| Crystal | Space group | Case | Functional | Remark | Result |
|---|---|---|---|---|---|
| La/Sc co-doped SrTiO<sub>3</sub> perovskite (4 La replacing Sr and 4 Sc replacing Ti per 8 f.u.) | - | SQS, no configurational averaging, zero stress, space group: P1 | r2SCAN+rVV10 | not checked against measurements | mean distance between scandium and its coordinating neighbours 2.073 angstrom; shortest Sc–X bond (X = any bonded atom) 2.029 angstrom; effective coordination number of Sc 5.9; Δr<sub>max</sub>(Sc) from the ideal site 0.05 angstrom; Δr<sub>max</sub>(O) from the ideal site 0.51 angstrom |
| gas-phase reaction Hf(CH3O)(MeCp)2(CH3) + B(OH)(OSiH3)2 → Hf(OB(OSiH3)2)(CH3O)(MeCp)(CH3) + MeCpH | - | second reactant: a molecular model of boron's hydroxyl; surface modeled: silica; MeCpH: 1-methylcyclopentadiene | ωB97X-D3(BJ) | - | r_Hf–O (new bond in product 1) 1.98 angstrom; MBO of the newly formed Hf–O bond in product 1 0.87; Hirshfeld charge q(Hf) in the first product 0.70 e; distance between the newly bonded H and C atoms in the second product 1.11 angstrom; Mayer bond order of the second product's new hydrogen–carbon bond 0.92 |
| reaction in water in which H<sub>2</sub>O<sub>2</sub> oxidizes the Si–H bond of Si(SiH<sub>3</sub>)<sub>2</sub>F–H (a molecular model of silicon) | - | stepwise oxidation mechanism, 3 additional explicit waters, etchant concentration 1 mol/L | LC-ωPBE-D3(BJ)/SMD//B3LYP-D4 | this method missed its lab check | Gibbs free energy barrier at 25 °C (largest rise from the reactants or any preceding minimum) 123.1 kJ mol⁻¹; log10 of the pseudo-first-order Eyring rate constant per bond in s⁻¹ at 25 °C and 1 mol/L etchant -8.8 |
| an isolated pair of neutral O and Zn atoms | - | lowest electronic state found, spin-unrestricted | scalar-relativistic r2SCAN | - | ⟨S²⟩(R = 0.4 Å) 0.00; ⟨S²⟩(R = 0.45 Å) 0.00; ⟨S²⟩(R = 0.5 Å) 0.00; ⟨S²⟩(R = 0.6 Å) 0.00; ⟨S²⟩(R = 0.7 Å) 0.00; ⟨S²⟩(R = 0.8 Å) 0.00 |
| bare Mo(110) | - | reaction GaMe3 → GaMe2* + Me* (dissociative adsorption), 1.12 nm² cell | transition-state theory on rev-vdW-DF2//r2SCAN+rVV10 | r2SCAN+rVV10 missed its lab check on barriers | log10[k(100 °C)/s⁻¹], starting from the adsorbed state 11.8 |
| gas-phase reaction AlCl2(NEt2) → AlCl(NEt2) + Cl | - | - | PBE0-D3(BJ) | not checked against measurements | bond dissociation enthalpy, ΔH_298 481.7 kJ mol⁻¹; reaction entropy change at 298 K, 1 bar 142 J/(mol K) |
| a-SiO<sub>2</sub> with a surface OH coverage of 4.1 per nm² | - | reaction O-H* + Ru(dmbd)(CO)3 → O-Ru(CO)3(dmbd·H)* (Ru(dmbd)(CO)3 = tricarbonyl(2,3-dimethylbutadiene)ruthenium) at a full inhibitor layer of trimethoxy(propyl)silane (bound by Si(nPr)(OMe)3 + H* → SiC5H13O2* + CH4O; 2.8 per nm²), less one molecule per cell,, 1.45 nm² supercell, gas pressure 10 Pa | transition-state theory on ωB97M-V//r2SCAN+rVV10 | not checked against measurements; an unconfirmed saddle; one patch of a glass that a learned potential made; the slab has a lower form; with estimated vibrations | log10 of the rate constant from the adsorbed state in s⁻¹ at 250 °C -8.7 |
| the gas-phase reaction HCl + Si(NH2)3 → H + SiCl(NH2)3 | - | second reactant: a molecular model of a K centre, which is a threefold Si with an unpaired electron; surface modeled: silicon nitride | transition-state theory with Eckart tunneling on PBE0-D3(BJ)//ωB97X-D3(BJ) | not checked against measurements | log10 of the high-pressure-limit rate constant (cm³ molecule⁻¹ s⁻¹) at 100 °C -16.2; log10 of the high-pressure-limit rate constant (cm³ molecule⁻¹ s⁻¹) at 200 °C -15.5; log10 of the high-pressure-limit rate constant (cm³ molecule⁻¹ s⁻¹) at 300 °C -15.0; log10 of the high-pressure-limit rate constant (cm³ molecule⁻¹ s⁻¹) at 400 °C -14.7 |
| monoclinic HfO2 | P21/c | interstitial Fe, charge +3, 3 unpaired electrons, no free-carrier scattering, 1e20 defects/cm³, averaged over directions | HSE06 (partly with r2SCAN force constants) + T-matrix and Boltzmann transport | the same calculation in r2SCAN missed its lab check on dopants that give free carriers; the defect's scattering is probably a little low; leaves out scattering by the defect's spin or reorientation; the host's anharmonic force constants fit less well than usual | relative decrease in lattice thermal conductivity κ<sub>L</sub> at 300 K 21 %; 1/κ<sub>defective</sub> − 1/κ<sub>pristine</sub> at 300 K 20 m K/kW |
| ZrBe<sub>2</sub> | P6/mmm | r2SCAN-relaxed structure | PBEsol | the lattice has imaginary phonons at 295 K in one or more functionals | resistivity–mean free path product for transport along a, constant-λ approximation 12.8 ×10⁻¹⁶ Ω m²; c-axis ρ₀λ figure of merit in the constant-mean-free-path approximation 6.76 ×10⁻¹⁶ Ω m²; resistivity scaling figure of merit ρλ (constant-λ approximation, from orientation-averaged σ) 9.88 ×10⁻¹⁶ Ω m² |
| InGaZnO<sub>4</sub> (amorphous) | - | O atom (neighbours Ga at 1.86 Å (which has 4 O), Zn at 2.03 Å (5 O), In at 2.20 Å (6 O), In at 2.31 Å (6 O); 3.73 Å from the defect) at an O vacancy holding one H (charge +1; as H on metal; the missing O was bonded to 1 In, 2 Ga and 1 Zn; nearest metals Zn at 2.0 Å, Ga at 2.2 Å, In at 2.3 Å, Zn at 3.3 Å and Ga at 3.4 Å) | LAK ΔSCF on r2SCAN geometries | not checked against measurements; a learned potential made the glass; includes a lasting rearrangement of the glass; without the cell's charged background, about 0.2 eV higher per unit of positive charge | oxygen 1s core-level binding energy minus its mean value in the film without defects 0.16 eV |
| gas-phase ion-pair formation e⁻ + GaMeCl2 → GaMeCl⁺ + Cl⁻ + e⁻ | - | - | PBE0-D3(BJ)//ωB97X-D3(BJ) | not checked against measurements | thermodynamic threshold energy at 0 K 7.80 eV |
| NiSi<sub>2</sub> | Fm-3m | freestanding 1.26 nm (100) film, thickness 9 atomic layers, two Si-terminated surfaces, T = 300 K, I ∥ [001] | PBEsol on rescaled r2SCAN geometries | not checked against measurements | width-normalised Sharvin conductance G<sub>Sh</sub>/W 12.3 G₀/nm; ballistic conductance per unit area 0.760 ×10¹⁵ S/m²; specific ballistic conductance (G/A) divided by its bulk value 1.38; electrical conductivity normalized to the bulk value for the same constant relaxation time 1.36 |
| wurtzite Al0.67Sc0.33N with Y on 2.08% of the cation sites | - | stress-free, one quasi-random Al31Sc16YN48 cell | HSE06 | not checked against measurements | a lattice parameter 3.278 angstrom; unit-cell edge c 5.001 angstrom |
| ZnTe | F-43m | Mn substituting for Zn at the (111) coherent twin boundary, rotation twin, q = 0 | r2SCAN | - | local magnetic moment on Mn in the site adjacent to the fault plane 4.52 μ_B; local magnetic moment on Mn in the bulk-like region away from the fault 4.51 μ_B |
| the gas-phase reaction TaEt2 → TaEt + Et | - | - | PBE0-D3(BJ) | - | bond dissociation enthalpy, ΔH_298 301.7 kJ mol⁻¹; reaction entropy change at 298 K, 1 bar 191 J/(mol K) |
| clean (110) surface of NiAl | - | C atom (bonded to 3 H and N; one of 3 alike) of intact adsorbed NMe3, at a coverage of 1.08/nm² | RPBE ΔSCF on r2SCAN+rVV10 geometries | its lab check passed, but had no case like this; the hole is probably overscreened in this small cell | C 1s binding energy (referenced to the Fermi level, calibrated to one measured line) 286.00 eV |
| diamond cubic Si | Fd-3m | substitutional Cl impurity, charge +2, spin 1/2, about C2v symmetry, nucleus: Si with 4 Si at 2.35 to 2.36 Å, 5.68 Å from the atom with the most spin, mean of 4 alike | HSE06 | the isotropic part lacks core polarization | ²⁹Si isotropic hyperfine coupling constant -13.7 MHz; axial component b of the ²⁹Si hyperfine tensor (A∥ = a + 2b) -0.98 MHz |
| layered hexagonal phase of Al<sub>0.75</sub>Sc<sub>0.25</sub>N with a lanthanum cation fraction of 8.33%, constrained to stay flat | - | epitaxial constraint: wurtzite-phase (0001), biaxial strain +2%, single quasirandom configuration, Al<sub>32</sub>Sc<sub>12</sub>La<sub>4</sub>N<sub>48</sub> | r2SCAN+rVV10 | - | effective coordination number of N 3.5; average bond length l<sub>av</sub> of N 1.941 angstrom |
| VSi<sub>2</sub> | P6<sub>2</sub>22 | shear displacement of 1/3[11-20] across the (0001) slip plane, glide plane in the 2.11 Å interlayer gap | r2SCAN | not checked against measurements; this method probably overstates the magnetism | ideal shear strength (atoms relaxed only normal to the slip plane) 29.28 GPa |
| atomic Cl adsorbed on diamond(100)-(2×1), with one H on each dimer atom | - | coverage 0.99 per nm² | r2SCAN+rVV10 | the gap nearly closes, so it's sensitive to the cell and method | shortest bond length between an Cl atom of the adsorbate and an H atom of the surface 1.94 angstrom |
| gaseous RuCl3(OH) | - | name: trichloro(hydroxo)ruthenium | ωB97X-D3(BJ) | - | Hirshfeld charge q(Ru) 0.58 e; minimum Hirshfeld atomic charge q(Cl) -0.20 e; max. Hirshfeld charge on one Cl atom -0.14 e; Hirshfeld charge of the hydroxo ligand -0.10 e |
| gaseous [Sr(OiPr)2]2 | - | - | PBE0-D3(BJ) | - | shortest Sr-O bond in the coordination sphere of the central atom 2.187 angstrom; longest Sr-O bond length, centre to ligand 2.517 angstrom; intrinsic atomic orbital (IAO) charge of the central Sr atom 1.83 e; Bader charge of the central Sr atom 1.64 e; M···M distance (M = central atom) 3.257 angstrom |
| clean tungsten (110) surface | - | pentakis(dimethylamido)tantalum adsorbed on a full inhibitor layer of (dimethylamino)trimethylsilane (bound by SiMe3(NMe2) → SiC5H14N* + ½ H2; 2.0 per nm²), less one molecule per cell,, A = 1.48 nm² per cell | transition-state theory on r2SCAN+rVV10 | not checked against measurements; its electronic state is in doubt; with estimated vibrations | Arrhenius activation energy of molecular desorption at 250 °C 1.22 eV; base-10 logarithm of the Arrhenius A factor for non-dissociative desorption in s⁻¹ at 250 °C 19.6; log10 of the molecular desorption rate constant in s⁻¹ at 150 °C 5.1; log10 of the molecular desorption rate constant in s⁻¹ at 250 °C 7.9; log10 of the molecular desorption rate constant in s⁻¹ at 350 °C 9.8 |